Computed values

When Rh₅Zr₃ (No. 65) is calculated with r²SCAN, the Bader partial charge averaged over Zr sites is 1.68 e and the Bader partial charge averaged over Rh sites is -1.01 e. We ran r²SCAN on RbBS₃ (No. 14) and found that its Bader partial charge averaged over Rb sites is 0.85 e, its Bader partial charge averaged over B sites is 1.63 e and its Bader partial charge averaged over S sites is -0.83 e. When SnCdSbP (No. 9) is calculated with r²SCAN+rVV10, the Bader partial charge averaged over Cd sites is 0.50 e, the Bader partial charge averaged over Sn sites is 0.71 e, the Bader partial charge averaged over Sb sites is -0.38 e and the Bader partial charge averaged over P sites is -0.82 e. When CoCaF₅ (No. 8) is calculated with r²SCAN+U, the Bader partial charge averaged over Ca sites is 1.72 e, the Bader partial charge averaged over Co sites is 2.01 e and the Bader partial charge averaged over F sites is -0.75 e. When CaNi2Ir3 (P6/mmm) is calculated with r²SCAN, the Bader partial charge averaged over Ca sites is 1.45 e, the Bader partial charge averaged over Ni sites is 0.09 e and the Bader partial charge averaged over Ir sites is -0.54 e. When MoAcO₃ (No. 74) is calculated with r²SCAN+U, the Bader partial charge averaged over Ac sites is 2.26 e, the Bader partial charge averaged over Mo sites is 1.92 e and the Bader partial charge averaged over O sites is -1.39 e. We ran r²SCAN on SmEuCuS3 (Pnma) and found that its Bader partial charge averaged over Sm sites is 1.89 e, its Bader partial charge averaged over Eu sites is 1.53 e, its Bader partial charge averaged over Cu sites is 0.39 e and its Bader partial charge averaged over S sites is -1.27 e. When Ca2RuGe2 (C2/m) is calculated with r²SCAN, the Bader partial charge averaged over Ca sites is 1.35 e, the Bader partial charge averaged over Ru sites is -0.85 e and the Bader partial charge averaged over Ge sites is -0.93 e. We ran r²SCAN on Zn₄PdCa₅ (No. 123) and found that its Bader partial charge averaged over Ca sites is 1.30 e, its Bader partial charge averaged over Pd sites is -1.47 e and its Bader partial charge averaged over Zn sites is -1.25 e. We ran r²SCAN on Al₄IrRhLa₂ (No. 38) and found that its Bader partial charge averaged over La sites is 1.39 e, its Bader partial charge averaged over Rh sites is -3.36 e, its Bader partial charge averaged over Ir sites is -4.03 e and its Bader partial charge averaged over Al sites is 1.15 e. We ran r²SCAN on ordered Hf₂Sn₀.₅Ge₀.₅ (No. 124) and found that its Bader partial charge averaged over Hf sites is 0.79 e, its Bader partial charge averaged over Sn sites is -1.44 e and its Bader partial charge averaged over Ge sites is -1.71 e. We ran r²SCAN+rVV10 on CrTeBr (No. 156) and found that its Bader partial charge averaged over Cr sites is 1.12 e, its Bader partial charge averaged over Te sites is -0.51 e and its Bader partial charge averaged over Br sites is -0.62 e. We ran r²SCAN on Ni2Rh (P21/m) and found that its Bader partial charge averaged over Ni sites is 0.12 e and its Bader partial charge averaged over Rh sites is -0.23 e. When BiLa₄SbS₂ (No. 10) is calculated with r²SCAN+rVV10, the Bader partial charge averaged over La sites is 1.57 e, the Bader partial charge averaged over Bi sites is -1.56 e, the Bader partial charge averaged over Sb sites is -1.66 e and the Bader partial charge averaged over S sites is -1.53 e. When MnZnLa₂O₆ (No. 12) is calculated with r²SCAN+U, the Bader partial charge averaged over La sites is 2.16 e, the Bader partial charge averaged over Zn sites is 1.39 e, the Bader partial charge averaged over Mn sites is 1.98 e and the Bader partial charge averaged over O sites is -1.28 e. When KCu7CdO2(SeO3)2Cl9 (P63/mmc) is calculated with r²SCAN+U, the Bader partial charge averaged over K sites is 0.88 e, the Bader partial charge averaged over Cu sites is 1.21 e, the Bader partial charge averaged over Cd sites is 1.23 e, the Bader partial charge averaged over O sites is -1.12 e, the Bader partial charge averaged over Se sites is 2.12 e and the Bader partial charge averaged over Cl sites is -0.65 e. When ordered Hf₀.₇₅Ti₀.₂₅V₂ (No. 8) is calculated with r²SCAN, the Bader partial charge averaged over Hf sites is 0.97 e, the Bader partial charge averaged over Ti sites is 1.08 e and the Bader partial charge averaged over V sites is -0.50 e. We ran r²SCAN on Ni₃MgY₂Ge₄ (No. 115) and found that its Bader partial charge averaged over Y sites is 1.72 e, its Bader partial charge averaged over Mg sites is 1.57 e, its Bader partial charge averaged over Ni sites is -0.61 e and its Bader partial charge averaged over Ge sites is -0.80 e. When Ba3InIr2O9 (P63/mmc) is calculated with r²SCAN, the Bader partial charge averaged over Ba sites is 1.61 e, the Bader partial charge averaged over In sites is 2.05 e, the Bader partial charge averaged over Ir sites is 1.81 e and the Bader partial charge averaged over O sites is -1.17 e. When Ru₃MnHf₄ (No. 123) is calculated with r²SCAN, the Bader partial charge averaged over Hf sites is 1.46 e, the Bader partial charge averaged over Mn sites is -1.12 e and the Bader partial charge averaged over Ru sites is -1.58 e. When TiYAs₂ (No. 166) is calculated with r²SCAN, the Bader partial charge averaged over Y sites is 1.74 e, the Bader partial charge averaged over Ti sites is 1.51 e and the Bader partial charge averaged over As sites is -1.63 e. We ran r²SCAN on GaBiAsO₆ (No. 163) and found that its Bader partial charge averaged over Bi sites is 2.30 e, its Bader partial charge averaged over Ga sites is 2.03 e, its Bader partial charge averaged over As sites is 2.88 e and its Bader partial charge averaged over O sites is -1.20 e. When In₄Pd₄Mg₃ (No. 71) is calculated with r²SCAN, the Bader partial charge averaged over Mg sites is 1.56 e, the Bader partial charge averaged over Pd sites is -1.37 e and the Bader partial charge averaged over In sites is 0.19 e. When Rb2KSbSe4 (I-42m) is calculated with r²SCAN+rVV10, the Bader partial charge averaged over Rb sites is 0.80 e, the Bader partial charge averaged over K sites is 0.81 e, the Bader partial charge averaged over Sb sites is 1.17 e and the Bader partial charge averaged over Se sites is -0.90 e. When La₈CSe₄S₃ (No. 166) is calculated with r²SCAN+rVV10, the Bader partial charge averaged over La sites is 1.57 e, the Bader partial charge averaged over C sites is -2.16 e, the Bader partial charge averaged over Se sites is -1.44 e and the Bader partial charge averaged over S sites is -1.57 e. When CuNi₁₅Ge₄ (No. 123) is calculated with r²SCAN, the Bader partial charge averaged over Ni sites is -0.06 e, the Bader partial charge averaged over Cu sites is 0.04 e and the Bader partial charge averaged over Ge sites is 0.22 e. We ran r²SCAN on Ga₂CoMg (No. 14) and found that its Bader partial charge averaged over Mg sites is 1.58 e, its Bader partial charge averaged over Co sites is -1.01 e and its Bader partial charge averaged over Ga sites is -0.29 e. We ran r²SCAN on In₂ZrSc₄ (No. 2) and found that its Bader partial charge averaged over Sc sites is 1.04 e, its Bader partial charge averaged over Zr sites is -0.20 e and its Bader partial charge averaged over In sites is -1.97 e. When ZrTi3N (Pm-3m) is calculated with r²SCAN, the Bader partial charge averaged over Zr sites is -0.08 e, the Bader partial charge averaged over Ti sites is 0.71 e and the Bader partial charge averaged over N sites is -2.03 e. We ran r²SCAN on AgLaCaGe (No. 216) and found that its Bader partial charge averaged over Ca sites is 1.35 e, its Bader partial charge averaged over La sites is 1.39 e, its Bader partial charge averaged over Ag sites is -1.05 e and its Bader partial charge averaged over Ge sites is -1.69 e. We ran r²SCAN+rVV10 on PtBaS₂ (No. 63) and found that its Bader partial charge averaged over Ba sites is 1.51 e, its Bader partial charge averaged over Pt sites is 0.16 e and its Bader partial charge averaged over S sites is -0.84 e. When Mo₄WSi₃ (No. 140) is calculated with r²SCAN, the Bader partial charge averaged over W sites is 0.14 e, the Bader partial charge averaged over Mo sites is 0.36 e and the Bader partial charge averaged over Si sites is -0.53 e.